Computed values

[r2SCAN] Mo in Im-3m, ordered alloy with Sn substituting for 1 of 16 Mo atoms, uncharged Mo15Sn ordered cell, symmetry Pm-3m, pulled along [100] under uniaxial stress: deformation energy ΔE at 15% strain in tension = 237.0 meV/atom, deformation energy ΔE at 17.5% strain in tension = 289.1 meV/atom
[r2SCAN] a-InGaZnO (In:Ga:Zn = 1:2:1), In atom (bonded to 5 O; to 6 O without the defect; 2.63 Å from the defect) at an O vacancy (charge +2; the missing O was bonded to 1 In, 1 Ga and 2 Zn; nearest metals Ga at 2.5 Å, In at 2.6 Å, Zn at 2.6 Å, Zn at 3.4 Å and Ga at 3.5 Å) (remark: not checked against measurements; a learned potential made the glass; without the cell's charged background, about 0.2 eV higher per unit of positive charge; with the core hole its sign may differ): ΔEB(In 1s, initial state) with respect to the pristine-film In average = 0.39 eV, change in the atom's initial-state In 1s binding energy on introducing the defect = 0.28 eV
[r2SCAN] monoclinic HfO2, oxygen–hafnium divacancy (VO–VHf), O site surrounded by 3 Hf atoms averaging 2.08 Å away, m_tot(q = -2) = 0 μB, m_tot(q = -3) = 1 μB, q = -3 not in its ground-state configuration (remark: the host also self-traps holes; such barriers missed their lab check, and real ones can be far lower): classical h⁺ capture barrier (CCD curve crossing, q_initial = -3) = 2.12 eV
[HSE06 at r2SCAN's lattice] zinc-blende AlAs in F-43m, O on As's site next to O on As's site, charge +2, C2v symmetry, local vibrational mode: the highest of 10 found about its light atoms, shared by the defect's O and O (remark: further local modes may be missing): harmonic vibrational frequency (64-site supercell, single k-point) = 505 cm^-1
[HSE06-D3(BJ)//r2SCAN+rVV10 with a ωB97M-V cluster correction] Si(110), with one H on each top Si atom, etch step (*Si)(*SiH)2Si• + CCl4(g) → (*Si)(*SiH)2SiCl + CCl3(g) (the dangling bond taking Cl from CCl4), 1.25 nm² cell (remark: r2SCAN+rVV10 missed its lab check on barriers; no saddle was found; semilocal DFT tends to lower or remove radicals' barriers; the barrier from the intact adsorbed state is unknown): overall activation barrier including desorption (largest uphill energy difference from any state to a later one) = 0.33 eV
[RPBE//rev-vdW-DF2] HF adsorbed on Al/Cu-terminated θ-CuAl2(101) (remark: the same calculation in rev-vdW-DF2 missed its lab check on binding energies): Gibbs adsorption energy within the harmonic approximation at 200 °C and 10 Pa = 0.88 eV, Gibbs adsorption energy within the harmonic approximation at 300 °C and 10 Pa = 1.07 eV, Gibbs adsorption energy within the harmonic approximation at 400 °C and 10 Pa = 1.26 eV
[r2SCAN] cubic Y2O3 in Ia-3, Al on Y's site next to N on O's site, charge +2, C1 symmetry, local vibrational mode: the 3rd highest of 5, shared by the defect's Al and N (remark: its lab check passed, but had no case like this): ν_harm(¹⁵N) − ν_harm(¹⁴N) for isotopic substitution of the defect N = -7.7 cm^-1
[r2SCAN] a-InGaZnO (In:Ga:Zn = 1:3:6), In atom (bonded to 5 O; 2.55 Å from the defect) at interstitial H (charge -1; as a hydroxyl; nearest metals Zn at 2.4 Å, In at 2.6 Å, Ga at 2.6 Å, Ga at 2.6 Å and Zn at 2.7 Å) (remark: such values missed their lab check, which had only other elements; a learned potential made the glass; metals trap two of the electrons, and in HSE06 such forms are almost never as stable as charge +1): ¹¹⁵In C_Q = 147 MHz, EFG asymmetry parameter η = 0.28
[r2SCAN ΔSCF] non-crystalline HfO2 confined between the (001) faces of two TiN electrodes, N atom (bonded to 6 Ti at 2.08 to 2.11 Å; 3.0 Å from the defect's centre; 2.1 Å into the electrode from the electrode's other outer plane) at O on N's site (4.2 Å into the electrode from the electrode's outer plane) in a stack (remark: atoms' shifts narrowly missed their lab check; one small model of the interface; the stack has a lower, rebuilt form): Fermi-level-referenced N 1s binding energy (calibrated with one measured line) = 397.41 eV, N 1s binding energy shift with respect to the average peak position within the electrode without the defect = 0.28 eV
[LAK on r2SCAN geometries] non-crystalline Ga-Zn oxide of metal composition Ga:Zn = 2:1, Zn atom (bonded to 4 O; 2.49 Å from the defect) at interstitial H (charge -1; as a hydroxyl; nearest metals Ga at 2.4 Å, Zn at 2.5 Å, Ga at 2.7 Å, Zn at 2.8 Å and Ga at 2.9 Å) (remark: such values missed their lab check; a learned potential made the glass; metals trap two of the electrons; includes a lasting rearrangement of the glass; the sign means little, as η is near 1): ⁶⁷Zn C_Q = -31.8 MHz
[r2SCAN+rVV10 on rescaled rev-vdW-DF2 geometries] single Nb-for-Al substitution 2.1 Å under the mixed Al–Ni termination of NiAl(110) (remark: the same calculation in rev-vdW-DF2 missed its lab check on pure metals): E_sub (Nb replacing Al, solid Nb and Al as references) = 1.30 eV, seg. energy (ref. like site at depth 4.2 Å, negative favors this site) = -0.35 eV
[optB88-vdW//rev-vdW-DF2] CHCHCCCHCHC* → CCHCHCC* + C2H2* on Ir(100) (remark: not checked against measurements): ΔrE for separately adsorbed species = -0.06 eV
[LAK ΔSCF on r2SCAN geometries] non-crystalline In-Ga oxide of metal composition In:Ga = 1:1, In atom (with a share of the trapped electrons; neighbours O at 2.15, 2.15, 2.16 and 2.32 Å; nearest metal Ga at 2.96 Å; 1.74 Å from the defect) at an O vacancy (charge 0; the missing O was bonded to 3 In and 1 Ga; nearest metals In at 1.7 Å, Ga at 1.8 Å, In at 2.2 Å, In at 2.6 Å and Ga at 3.0 Å) (remark: not checked against measurements; a learned potential made the glass): In 3d XPS binding energy shift vs. the mean over In atoms in the defect-free film = -0.82 eV
[r2SCAN] amorphous Ga-Zn oxide (Ga:Zn = 1:1), O atom (bonded to 2 Ga and 2 Zn; 2.98 Å from the defect) at interstitial H (charge -1; as H on metal; nearest metals Zn at 1.6 Å, Zn at 1.7 Å, Ga at 3.2 Å, Ga at 3.2 Å and Ga at 3.5 Å) (remark: not checked against measurements; a learned potential made the glass; usually not the lowest form at this charge; includes a lasting rearrangement of the glass; without the cell's charged background, about 0.2 eV higher per unit of positive charge; with the core hole its sign may differ): ΔEB(O 1s, initial state) with respect to the pristine-film O average = 0.17 eV, change in the atom's initial-state O 1s binding energy on introducing the defect = 0.01 eV
[transition-state theory on r2SCAN+rVV10] Cu(111) clean surface, reaction ZnEt* → Zn* + Et* (further dissociation; following ZnEt2 → ZnEt* + Et*; the grafted Zn is bonded to three Cu of the surface), slab model with a 0.88 nm² lateral cell (remark: not checked against measurements; other bonds change too): log10 k (k in s⁻¹) at 100 °C = -0.2, log10 k (k in s⁻¹) at 200 °C = 2.4, log10 k (k in s⁻¹) at 300 °C = 4.1, log10 k (k in s⁻¹) at 400 °C = 5.4
[TASK on r2SCAN geometries] α-Ga2O3 (R-3c) with a 3.12% Mo fraction on the Ga sublattice (1.3×10²¹ cm⁻³), without spin-orbit coupling, periodic arrangement of neutral dopant atoms, undoped bulk r2SCAN cell dimensions (remark: not checked against measurements; one dopant per cell can't show mixed charge states): number of mobile carriers per dopant in the bands of the host = 0.00